PBEsol run on Y2ScGa3O9 [P63] (remark: doubtful) finished: harmonic mean of the directional hole effective masses = 4.687 m_e
PBEsol run on GaCuAu4, slab cut parallel to the (010) plane, ~11 Å thick ({001} of the parent tetragonal lattice), outermost Au replaced by Ag (remark: doubtful) finished: DOS within ~0.2 eV of EF = 0.355 states/eV per atom
HSE06 run on CuTiZr2(110) slab [P4/mmm], slab thickness = 6.5 Å finished: WF = 3.78 eV
LDA run on Al3InAsSb3 [Pm], neutral As-on-Sb antisite defect (next to 4 Al), 32-site supercell, all Δμ = 0 relative to the elemental phases (remark: doubtful: it includes the strain energy of another functional's geometry) finished: formation energy = -0.14 eV
HSE03 run on KTlSe2 [I4/mcm] finished: calculated energy band gap = 1.78 eV
LDA run on La5Rh2Bi [Fmmm], Sb substituting for Bi, 1 in 4 finished: calculated energy of the lowest unoccupied state relative to the highest occupied state = 0.000 eV
SevenNet-l3i5 (machine-learned potential) run on Cu2SrGeS4 [P3221], neutral Sr self-interstitial, 24-site supercell, all Δμ = 0 relative to the elemental phases finished: formation energy = -1.10 eV
r2SCAN+SOC run on AgPt2Mo(110) slab [P4/mmm], slab thickness = 5.9 Å finished: DOS within ~0.2 eV of EF = 0.594 states/eV per atom
MACE-MPA-0 (machine-learned potential) run on Si3Ge2Sn [I-4m2] finished: volume per atom = 23.4 A^3/atom
PBEsol+DMFT run on PbIrNb [F-43m] finished: largest lasting magnetic moment of any d shell in the paramagnetic regime = 0.000 μB, largest instantaneous d-shell moment m_inst = 1.711 μB
PBEsol run on RhAsS(010) slab [Pca21], slab thickness = 5.8 Å finished: ionisation energy = 4.92 eV
r2SCAN run on InAl8 [I4/mmm], (100) surface, 13.2 Å film finished: DOS within ~0.2 eV of EF = 0.377 states/eV per atom